Calculated properties

We ran HSE06 on F6Rb2S (C2/m) and found that its calculated band gap E_g is 6.30 eV. When Ga3Al2As5 (C2) is calculated with r2SCAN, the calculated band gap E_g is 1.63 eV. Experimentally, Al0.40Ga0.60As (alloy, F-43m) has a band gap of 1.92 eV (film, 296 K, band-edge photoluminescence peak energy, composition by AES). When BiO4Yb (I4_1/a) is calculated with HSE06, the calculated band gap E_g is 2.47 eV. We ran HSE06 on BaBi2Cs2Sr (P2_1/m) and found that its calculated band gap E_g is 1.46 eV.